crystal, symmetry, case, method, remark, result
CoSi, P2_13, vacant cobalt site (VCo), DFT-r2SCAN, -, relaxation volume (128-site supercell) -2.5 Å³
the reaction (CH3)2NNH2* → CH3N(CH2)NH2* + H* on W(110), -, -, optB88-vdW//rev-vdW-DF2, not checked against measurements, reaction energy (each species adsorbed separately) -0.75 eV